Calculated properties

Compound & Space group & Case & Functional & Remark & Activation energy of diffusion at a fixed vacancy concentration [eV] \\
\hline
RuTi & Pm3̄m & Ag diffusion by exchange with a vacancy, on Ru's site, paired with a vacancy of Ru & optB86b-vdW on r2SCAN geometries & the same calculation in r2SCAN missed its lab check; an upper bound & 3.72 \\
divanadium nitride & P3̄1m & K diffusion by exchange with a vacancy, on V's site, paired with a vacancy of V & RPBE on r2SCAN geometries & the same calculation in r2SCAN missed its lab check & 1.70 \\
tantalum(III) nitride & P6̄m2 & Fe diffusion by exchange with a vacancy, on N's site, paired with a vacancy of N & optB86b-vdW on r2SCAN geometries & the same calculation in r2SCAN missed its lab check; may not be converged with the cell's size; a lower path may be missing & 1.48 \\